First-principles data

Calculations on the reaction O-[C3H9Si]* + MoCp2H2 → O-MoH(C5H5)2* + [C3H9Si]H (MoCp2H2 = bis(cyclopentadienyl)dihydridomolybdenum) at a full inhibitor layer of (dimethylamino)trimethylsilane (bound by SiMe3(NMe2) + H* → SiC3H9* + C2H7N; 2.8 per nm²) on amorphous SiO2 film surface with an areal OH density of 4.1/nm² (1.45 nm² surface unit cell, gas-phase pressure of 10 Pa) with transition-state theory on HSE06-D3(BJ)//r2SCAN+rVV10 (remark: not checked against measurements; a spectator ligand has slipped on or left its metal; one patch of a glass that a learned potential made; the slab has a lower form; with estimated vibrations) yield a log₁₀ of the net reaction rate per surface site (s⁻¹) at 150 °C, side reactions ignored of -38.4, a log₁₀ of the net reaction rate per surface site (s⁻¹) at 250 °C, side reactions ignored of -31.2 and a log₁₀ of the net reaction rate per surface site (s⁻¹) at 350 °C, side reactions ignored of -26.2.